{"formula": "orthorhombic HgSn8", "sg": "Pmm2", "case": "(100) surface plane", "xc": "r²SCAN+rVV10", "surface energy [J/m^2]": 0.54}
{"formula": "rhombohedral B3O3N", "sg": "R32", "xc": "HSE06", "calculated band gap Eg [eV]": 6.12}